DFT results

- hcp Ru asymmetric 22° GB (10 -9 -1 7)/(5 -11 6 7) with interstitial O, ML-potential energy ranking 129 of 136 (1 = lowest energy), solute loading 0.84 atoms per nm²: PBEsol + Landauer transport (remark: the same calculation in r2SCAN missed its lab check on pure metals' clean boundaries; the solute changed the boundary's structure) excess specific resistance relative to the clean boundary 0.060 fΩ m², ASR (area-specific resistance) 0.727 fΩ m², 1 − T̄ for electrons incident from the (10 -9 -1 7) grain (T̄ = mean transmission probability) 52.9 %, 1 − T̄ for electrons incident from the (5 -11 6 7) grain (T̄ = mean transmission probability) 54.0 %, Landauer–Büttiker conductance per unit area 0.7353 ×10¹⁵ S/m²
- C-doped Σ3 (110) twist grain boundary of bcc Mo, interstitial, 1.19 solute atoms/nm²: LAK + Landauer transport (remark: the same calculation in r2SCAN missed its lab check on pure metals' clean boundaries; may not be converged) excess specific resistance relative to the clean boundary 0.043 fΩ m², ASR (area-specific resistance) 0.835 fΩ m², R̄ 48.1 %, Landauer–Büttiker conductance per unit area 0.5765 ×10¹⁵ S/m²
- sulfur at the symmetric [-111] tilt boundary Σ7 (321) of fcc iridium, substitutional (Ir replaced), solute loading 1.21 atoms per nm²: LAK + Landauer transport (remark: the same calculation in r2SCAN missed its lab check on pure metals' clean boundaries; may not be converged) excess specific resistance relative to the clean boundary 0.005 fΩ m², ASR (area-specific resistance) 0.822 fΩ m², R̄ 61.8 %, Landauer–Büttiker conductance per unit area 0.7524 ×10¹⁵ S/m²
- Si substituting for Al at the Σ5 (310)[001] symmetric tilt grain boundary in CsCl-type NiAl, 3.86 solute atoms per nm²: r²SCAN + Landauer transport (remark: this method missed its lab check on pure metals' clean boundaries; may not be converged) excess specific resistance relative to the clean boundary 0.217 fΩ m², ASR (area-specific resistance) 0.792 fΩ m², R̄ 44.2 %, Landauer–Büttiker conductance per unit area 0.5585 ×10¹⁵ S/m²
- fluorite CoSi2 Σ11 (113)[1-10] symmetric tilt boundary with Mn replacing Co, GB solute coverage = 2.13 atoms nm⁻²: r²SCAN + Landauer transport (remark: this method missed its lab check on pure metals' clean boundaries; the functionals differ widely on the added resistance; what a magnetic solute adds depends strongly on the functional; the functionals differ on the solute's moment; may not be converged) excess specific resistance relative to the clean boundary -0.1 fΩ m², ASR (area-specific resistance) 1.88 fΩ m², R̄ 60.2 %, Landauer–Büttiker conductance per unit area 0.3194 ×10¹⁵ S/m²
- N at the Σ13 (320)[001] symmetric tilt grain boundary in fcc Cu, interstitial, 1.45 solute atoms per nm²: PBEsol + Landauer transport (remark: the same calculation in r2SCAN missed its lab check on pure metals' clean boundaries; may not be converged) excess specific resistance relative to the clean boundary 0.231 fΩ m², ASR (area-specific resistance) 0.347 fΩ m², R̄ 28.8 %, Landauer–Büttiker conductance per unit area 0.8304 ×10¹⁵ S/m²
- C_i at the Σ5(310)[001] STGB in L1_2 Al3Sc, GB solute coverage = 1.89 atoms nm⁻²: LAK + Landauer transport (remark: the same calculation in r2SCAN missed its lab check on pure metals' clean boundaries; may not be converged) excess specific resistance relative to the clean boundary 0.56 fΩ m², ASR (area-specific resistance) 2.37 fΩ m², R̄ 57.7 %, Landauer–Büttiker conductance per unit area 0.2439 ×10¹⁵ S/m²
- interstitial hydrogen impurity at the (131) twin interface in C54 TiSi2, 1.37 nm⁻² solute, setting a < b < c: LAK + Landauer transport (remark: the same calculation in r2SCAN missed its lab check on pure metals' clean boundaries; may not be converged) excess specific resistance relative to the clean boundary 0.030 fΩ m², ASR (area-specific resistance) 1.94 fΩ m², R̄ 54.9 %, Landauer–Büttiker conductance per unit area 0.2832 ×10¹⁵ S/m²
- Si at the Σ5 (210)[001] symmetric tilt grain boundary in fcc Rh, substituting for Rh, 6.19 solute atoms per nm²: LAK + Landauer transport (remark: the same calculation in r2SCAN missed its lab check on pure metals' clean boundaries; the solute changed the boundary's structure; may not be converged) excess specific resistance relative to the clean boundary 0.188 fΩ m², ASR (area-specific resistance) 0.490 fΩ m², R̄ 53.8 %, Landauer–Büttiker conductance per unit area 1.098 ×10¹⁵ S/m²
- C-doped Σ9 (114)[1-10] symmetric tilt grain boundary in bcc W, interstitial, 4.69 solute atoms/nm²: LAK + Landauer transport (remark: the same calculation in r2SCAN missed its lab check on pure metals' clean boundaries; the functionals differ widely on the added resistance; may not be converged) excess specific resistance relative to the clean boundary 0.18 fΩ m², ASR (area-specific resistance) 1.72 fΩ m², R̄ 56.8 %, Landauer–Büttiker conductance per unit area 0.3299 ×10¹⁵ S/m²
- tantalum incorporated on the aluminum sublattice at the Σ5 (310) symmetric tilt grain boundary about [001] in CsCl-type RuAl, GB solute coverage = 1.18 atoms nm⁻²: LAK + Landauer transport (remark: the same calculation in r2SCAN missed its lab check on pure metals' clean boundaries; the solute hardly binds there; the solute's site lies off the boundary plane; may not be converged) excess specific resistance relative to the clean boundary 0.020 fΩ m², ASR (area-specific resistance) 2.59 fΩ m², R̄ 77.1 %, Landauer–Büttiker conductance per unit area 0.2976 ×10¹⁵ S/m²
- Ti in fcc Al (at the Σ3 (112)[1-10] STGB), substitutional (Al replaced), solute loading 5.12 atoms per nm²: r²SCAN + Landauer transport (remark: this method missed its lab check on pure metals' clean boundaries; the solute changed the boundary's structure; may not be converged) excess specific resistance relative to the clean boundary 0.573 fΩ m², ASR (area-specific resistance) 0.911 fΩ m², R̄ 56.3 %, Landauer–Büttiker conductance per unit area 0.6178 ×10¹⁵ S/m²
- (101)-twinned MnP-type NiSi with Si replaced by Ni at the twin boundary, GB solute coverage = 0.99 atoms nm⁻²: LAK + Landauer transport (remark: the same calculation in r2SCAN missed its lab check on pure metals' clean boundaries; a lower structure may exist; may not be converged) excess specific resistance relative to the clean boundary 0.7 fΩ m², ASR (area-specific resistance) 2.45 fΩ m², R̄ 60.2 %, Landauer–Büttiker conductance per unit area 0.2459 ×10¹⁵ S/m²